Calculated properties

crystal & space group & case & theory & result & observed \\
\hline
ringwoodite (dimagnesium silicate) & - & - & HSE06 & theoretical lowest direct band-gap energy E$_{dir}$ 6.921 eV & Mg2SiO4 (forsterite, Pnma): optical gap = 7.5 eV (single crystal, onset of absorption, possibly excitonic, band gap may be higher, optical transmission) \\
CaSc$_{2}$ZrO$_{6}$ & R32 & - & PBEsol & D$_{calc}$ 4.332 g/cm3; ⟨d$_{NN}$⟩ 2.029 angstrom; unit-cell parameter a 5.570 angstrom; c 13.58 angstrom; average distance from the Sc site to its 6 nearest neighbors 2.082 angstrom & - \\
CdSnTe2 & P4mm & - & LAK & theoretical band gap E$_{g}$ 0.0 eV & - \\
CsTe$_{2}$S$_{6}$ & R-3m & - & rSCAN & theoretical band gap E$_{g}$ 0.0 eV & - \\
ilmenite NiTiO3 & R-3 & +1.2% biaxial strain in the (0001) plane & PBE & ε$_{⊥}$ (normal to the (0001) plane) -1.056 % & - \\
PbZrNAs & P3m1 & at p = 2 GPa & LDA & near-Fermi-level density of states (DOS, window half-width ≈ 0.2 eV) 0.403 states/eV per atom; avg. Fermi velocity v$_{F}$ 7.194 10⁵ m/s & - \\
Hf$_{6}$C$_{5}$N & P-3m1 & - & LAK & theoretical band gap E$_{g}$ 0.0 eV & - \\
ZrPtSi2 & Pmc21 & - & r2SCAN & near-Fermi-level density of states (DOS, window half-width ≈ 0.2 eV) 0.456 states/eV per atom & - \\
Ta2Nb3P5 & C2/m & - & TPSS & near-Fermi-level density of states (DOS, window half-width ≈ 0.2 eV) 0.642 states/eV per atom & - \\
NiAg & R-3m & - & EAM (force field) & elastic stiffness c44 33.45 GPa & - \\
CoPt$_{2}$Ni & I-4m2 & - & EAM (force field) & V/N 13 Å³ per atom & - \\
ordered LiTa$_{0.5}$Nb$_{0.5}$Se$_{3}$ & R3 & - & PBE & theoretical band gap E$_{g}$ 0.4 eV & - \\